Calculated properties

RPBE gives Ni-site Mo at the (110) twin boundary in NiSi (MnP structure type) (0.68 nm² per solute atom) (remark: not checked against measurements) a minimum segregation energy over all sites, relative to a substitutional site in bulk NiSi (negative if bound) of -0.40 eV.